Simulation summary

| formula | case | functional | length of the new H-N bond in the product [Å] | length of the new C-In bond in the product [Å] |
|---|---|---|---|---|
| otherwise clean InN(10-10) | reaction CH3* → CH2* + H* (decomposition of an adsorbed fragment; the group's H moves to a surface N atom that is three or more bonds from its site, and its C atom bonds to a surface In atom that is two bonds from its site) at two bonded surface atoms (In-CH3 and N-H), 1.61 nm² cell | r2SCAN+rVV10 | 1.02 | 2.25 |